GaAl5As5P in Pm | LDA | mean electron mass 0.32 electron masses
Na$_{6}$AsPS$_{8}$ in P-4 | PBE+D3 | mean electron mass 0.59 electron masses
ordered MoS$_{1.5}$Te$_{0.5}$ in Cm | PBE+D3(BJ) (remark: doubtful) | mean electron mass 0.62 electron masses
In$_{2}$AlGaO$_{6}$ in R3 | PBEsol | mean electron mass 0.23 electron masses
ordered In$_{0.5}$Al$_{0.5}$N in P3m1 | TPSS | mean electron mass 0.13 electron masses
CsRbAl$_{2}$As$_{2}$O$_{7}$ in Imm2 | r2SCAN | mean electron mass 1.10 electron masses
Zr$_{2}$PtNiSn$_{2}$ in R3m | PBE | mean electron mass 0.85 electron masses
Na2PtH4 in I4/mmm | PW91 | mean electron mass 0.54 electron masses
BaPbZrSnO$_{6}$ in F-43m | PBE (remark: doubtful) | mean electron mass 0.38 electron masses
BaAl2B2O7 in R32 | PBEsol | mean electron mass 0.54 electron masses
Sc$_{2}$YInAl$_{2}$N$_{6}$ in P1 | PBE | mean electron mass 0.50 electron masses
CdCO$_{3}$ in Pnma | mBJ | mean electron mass 0.71 electron masses
Bi2Sb2SeS3Te2 in Pm | PBE+D3(BJ) | mean electron mass 0.15 electron masses
tetradymite-type Bi2Te2Se in R-3m, sheet, 3 layers | r2SCAN+D3(BJ) | mean electron mass 0.10 electron masses
HfPt$_{3}$Se$_{4}$Te$_{4}$ in P3m1, 2D sheet, 1-layer-thick film | rev-vdW-DF2 | mean electron mass 0.21 electron masses
pyrochlore Lu$_{2}$Zr$_{2}$O$_{7}$ in Fd-3m | PW91 | mean electron mass 0.56 electron masses
ordered As$_{2}$Se$_{1.5}$S$_{1.5}$, 2D sheet | LDA | mean electron mass 0.89 electron masses
Na$_{2}$Ga$_{2}$Si$_{3}$GeO$_{12}$ in P1 | PBEsol | mean electron mass 0.40 electron masses
ordered WSe$_{1.75}$S$_{0.25}$ in R3m, 2D sheet, 1-layer-thick film | PBE+D3(BJ) | mean electron mass 0.59 electron masses
willemite-II Si$_{3}$N$_{4}$ | PBEsol | mean electron mass 0.60 electron masses [experiment: Si3N4 (amorphous): electron mass = 0.5 m_e (film, approximate value)]
NaAgGeS$_{3}$ in P2$_{1}$ | PBE | mean electron mass 0.28 electron masses
Mo$_{4}$S$_{5}$Te$_{2}$Se in Pm | PBE+D3(BJ) | mean electron mass 0.62 electron masses
KNaTaNbO$_{6}$ in F-43m | PBE (remark: doubtful) | mean electron mass 0.40 electron masses
BiSc$_{2}$SbSe$_{2}$Te$_{4}$, 2D sheet | PBE (remark: doubtful) | mean electron mass 0.33 electron masses
3R-MoS$_{2}$, 2D sheet, 3-layer slab | LDA (VWN) | mean electron mass 0.74 electron masses
TlAg$_{3}$Se$_{2}$ in C2/m | PBE | mean electron mass 0.22 electron masses
CdHgZnTe$_{3}$ in P3m1 | PBE+D3(BJ) | mean electron mass 0.03 electron masses
W$_{3}$S$_{4}$Se$_{2}$ in Cm | LAK (remark: doubtful) | mean electron mass 0.54 electron masses
LaYO2H2 in P4/nmm | PW91 | mean electron mass 0.84 electron masses
SnGeSi$_{2}$O$_{8}$ in P1 | LAK | mean electron mass 0.55 electron masses
MgHgZn$_{3}$S$_{5}$ in R3m | LDA | mean electron mass 0.13 electron masses
sinoite (Si$_{2}$N$_{2}$O) | SCAN | mean electron mass 0.46 electron masses